DFT results

CdZn2Se2S (space group Cc) was studied in HSE06, where its density equals 5.029 g/cm³, its mean distance to the nearest neighbour equals 2.423 Å, its lattice constant a equals 7.031 Å, its lattice constant b equals 12.22 Å, its lattice constant c equals 7.049 Å and its β of the conventional cell equals 109.2 °.
Cd4SeTe3 (space group Cmmm) was studied in PET-MAD-S 1.6 (machine-learned potential), where its volume equals 27 Å³ per atom.
Within r²SCAN+rVV10, SrPdRuGe2 (space group I-4m2) is found to have a volume of 19 Å³ per atom.
Ag2Zn2In2Te3Se3 (space group P1) was studied in r²SCAN (remark: doubtful: the gap is so narrow that the bands may be inverted), where its mean electron mass equals 0.07 electron masses.